At the PET-OMat-S (machine-learned potential) level, Sc4In3N7 in #12 shows a volume of 12 A^3/atom.

According to DFT (PBEsol), Pd2Ni2GeSi3 in #6 has a volume of 14 A^3/atom.

According to DFT (LDA), LuMo6S8 in #148 has a volume of 17 A^3/atom.

At the rev-vdW-DF2 level, Ge2SbGaTe5 in #156 (under biaxial strain of +0.8% in the (0001) plane) shows a volume of 29 A^3/atom.